orthorhombic MoSi6Ta2 in C222, no. 21; r2SCAN; ΔH_f: -0.4 eV atom⁻¹
orthorhombic MnO6Pt3 in Cmmm, no. 65; r2SCAN+rVV10 (remark: not the ground state); ΔH_f: -1.0 eV atom⁻¹
orthorhombic N2TaW in Pmn21, no. 31; PBEsol; ΔH_f: -0.5 eV atom⁻¹
monoclinic Cs4H4SSe2Te in Cm, no. 8; HSE06; ΔH_f: -0.8 eV atom⁻¹
trigonal CaLi2P2Sr in P-3m1, no. 164; PET-OMAD-S (machine-learned potential); ΔH_f: -1.0 eV atom⁻¹
cubic IrRuScZr in F-43m, no. 216; PBEsol; ΔH_f: -0.8 eV atom⁻¹
tetragonal HMo2 in I41/amd, no. 141; HSE06; ΔH_f: 0.2 eV atom⁻¹
hexagonal Mg3Zr in P-6m2, no. 187; r2SCAN-L; ΔH_f: 0.0 eV atom⁻¹
tetragonal HgSe in P42/mnm, no. 136; LDA; ΔH_f: -0.2 eV atom⁻¹; vs expt.: HgSe (sphalerite, F-43m): formation enthalpy = -59.413 kJ/mol (298 K)
cubic RhTi2Zn in Fm-3m, no. 225; PBEsol; ΔH_f: -0.4 eV atom⁻¹
tetragonal CuPt2Zr in I4/mmm, no. 139; HSE06; ΔH_f: -1.0 eV atom⁻¹
BaCuSn2 in R-3m; LDA; ΔH_f: -0.4 eV atom⁻¹
monoclinic Na3O6ScY2 in C2/m, no. 12; WC (remark: doubtful: it includes the strain energy of another functional's geometry); ΔH_f: -2.9 eV atom⁻¹
SrMgAl3 in I-4m2; BEEF-vdW; ΔH_f: -0.2 eV atom⁻¹
rhombohedral CuN2V in R-3m, no. 166; PBEsol; ΔH_f: -0.2 eV atom⁻¹
orthorhombic In3Mg2Zr3 in C222, no. 21; r2SCAN; ΔH_f: -0.1 eV atom⁻¹